Crystal & System & Theory & Remark & Mean effective coordination number of Ta & Mean bond length of Ta [Å] & Mean Bader charge of Ta [e] & Mean number of cations bound to NH2 & Mean bond length of NH2 [Å] & Mean Bader charge of NH2 [e] \\
\hline
Pca2_1 ZrO2 (001) slab in vacuum (6 cation layers) & polar axis c, 1×2 cell, 2 OH⁻ on the positive face and 2 H⁺ on the negative face, co-doped with 1 Ta for Zr and 1 N for O per 53 Å² cell, dopants in the outermost cation layer at the positive face & r2SCAN+rVV10 & not checked against measurements; includes a lasting rearrangement of the host & 4.9 & 1.963 & 2.85 & 2 & 2.27 & -0.56 \\